Computed values

crystal & space group & theory & result \\
\hline
Nb2WMoO8 & Cmmm & PBEsol & density of states N(E) averaged over approximately E$_F$ ± 0.4 eV 0.459 states/eV per atom; DOS spin polarization near E$_F$ -1.95 %; max. atomic spin moment m$_s$ 0.362 μB \\
Zn6STeSe4 & C2/m & optPBE-vdW & density of states N(E) averaged over approximately E$_F$ ± 0.4 eV 0.339 states/eV per atom \\
tantalum gallium phosphide Ta$_8$GaP$_3$ & P422, #89 & LDA & density of states N(E) averaged over approximately E$_F$ ± 0.4 eV 0.581 states/eV per atom \\
intermetallic ZrGa$_{12}$ & Fm$\bar{3}$m, #225 & LDA & density of states N(E) averaged over approximately E$_F$ ± 0.4 eV 0.447 states/eV per atom \\